Computed values

compound & symmetry & case & method & remark & result \\
\hline
GaAl2AsSb2 & Imm2 & at 4.5 GPa & r²SCAN & - & calculated band gap 0.9 eV \\
ordered InSe0.75S0.25 & - & sheet, +2.4% in-plane biaxial strain & SCAN & doubtful & ionization energy 6.1 eV \\
NiW2 & No. 225 & - & GGA-PBEsol & - & density of states within about 0.2 eV of the Fermi level 1.228 states/eV per atom; mean Fermi velocity 3.631 10⁵ m/s \\
TiSn2S6 & P-3m1 & -0.8% biaxial strain in the (0001) plane & PBE+D3(BJ) & - & strain normal to the (0001) plane 0.547 % \\